DFT results

Formula & Symmetry & Method & Result \\
\hline
TlHgIrCl6 & P312 & r2SCAN+rVV10 shifted to the HSE06 gap & energy at which direct absorption first reaches 1 per micrometre 3.28 eV; calculated onset energy in excess of the band gap Eg 0.43 eV; energy at which direct absorption first reaches 10 per micrometre 3.60 eV; direct absorption coefficient at 589 nm 0.00 per μm; ideal solar cell efficiency for a 0.5 μm thick absorber with direct absorption only 2.2 % \\
LaSrZn₄ & Imm2, no. 44 & r2SCAN & interband contribution to ε2 at 0.5 eV 87; interband contribution to ε2 at 0.75 eV 63; interband contribution to ε2 at 1 eV 39; interband contribution to ε2 at 1.25 eV 32; interband contribution to ε2 at 1.5 eV 27; interband contribution to ε2 at 2 eV 15 \\